Pb$_{3}$SiC$_{2}$ (#156) / rVV10 / energy of formation 0.58 eV per atom